Calculated properties

K2SiAsP [Ima2] / PBEsol / hole eff. mass (directional harmonic avg.): 0.839 m_0
orthorhombic carbon ditelluride [Pbcn], (001) in-plane biaxial strain of +1.2% / HSE06+D3 (remark: doubtful) / hole eff. mass (directional harmonic avg.): 0.527 m_0
tetragonal ordered Hf0.5Zr0.25Ti0.25O2 [P-42m], (001) in-plane biaxial strain of -0.5% / PBEsol (remark: doubtful) / hole eff. mass (directional harmonic avg.): 2.308 m_0
SnPt2Se6 [C2/m] / LDA / hole eff. mass (directional harmonic avg.): 0.415 m_0
monoclinic CsAlS2 [C2/c], lattice fixed to that of CsAlSe2 / AM05 (remark: doubtful) / hole eff. mass (directional harmonic avg.): 2.664 m_0
monoclinic Pb3As2O8 [C2/m] / TM (remark: doubtful) / hole eff. mass (directional harmonic avg.): 1.818 m_0
hexagonal CsIrS2 [P6_3/mmc] / WC / hole eff. mass (directional harmonic avg.): 0.816 m_0
RbK2Tl3I6 [C2/m] / TASK / hole eff. mass (directional harmonic avg.): 1.466 m_0
monoclinic YGaN2 [C2/m] / PBEsol / hole eff. mass (directional harmonic avg.): 0.549 m_0
cubic ScAuLiAl [F-43m] / r²SCAN / hole eff. mass (directional harmonic avg.): 0.393 m_0 / Hill shear modulus: 63.66 GPa / Young's modulus (Voigt–Reuss–Hill average): 157.4 GPa / elastic tensor component C11: 150.0 GPa / elastic tensor component C12: 74.16 GPa
monoclinic Cs3Tl2GaO6 [C2/m], (010) in-plane biaxial strain of -0.75% / PBEsol / hole eff. mass (directional harmonic avg.): 1.398 m_0
TiSHI [R3m] / rVV10 / hole eff. mass (directional harmonic avg.): 2.178 m_0 / Hill shear modulus: 23.73 GPa / Young's modulus (Voigt–Reuss–Hill average): 60.95 GPa / elastic tensor component C11: 143.3 GPa / elastic tensor component C12: 46.63 GPa